[r2SCAN] MoN3Y2 (space group P-1, triclinic): volume = 12.8 Å³/atom
[r2SCAN] Ag2F6Li (space group P321, trigonal): volume = 12.6 Å³/atom
[HSE06] Rb2KNaTc2O3(PO4)2 (space group R3): volume = 15.7 Å³/atom
[r2SCAN] O4TcTi (space group P-42_1m, tetragonal): volume = 10.8 Å³/atom
[r2SCAN+rVV10] BiGa3O6 (space group C2/m): volume = 12.8 Å³/atom
[r2SCAN] GeSr6 (space group Cmmm, orthorhombic): volume = 51.5 Å³/atom
[r2SCAN] Mn7C (space group P-1): volume = 12.5 Å³/atom
[r2SCAN] As2Ga2O7Sr (space group R32, rhombohedral): volume = 16.2 Å³/atom
[r2SCAN+rVV10] As4GeSn2 (space group C2/m, monoclinic): volume = 27.6 Å³/atom
[r2SCAN] CrCuMgSnVZn (space group R-3m, rhombohedral): volume = 16.5 Å³/atom
[HSE06+D3] F7LaNb (space group P2_1, monoclinic): volume = 16.8 Å³/atom
[r2SCAN] N4TiZr2 (space group I-42d, tetragonal): volume = 10.7 Å³/atom
[r2SCAN] FeNi2Sn3 (space group Cmmm): volume = 17.5 Å³/atom
[r2SCAN] AlB12La2Mn3Si4Sr2 (space group C2, monoclinic): volume = 13.8 Å³/atom
[r2SCAN] MgO3Ta (space group Pbca, orthorhombic): volume = 11.0 Å³/atom
[r2SCAN] AlGaO5Pt (space group P-1, triclinic): volume = 9.7 Å³/atom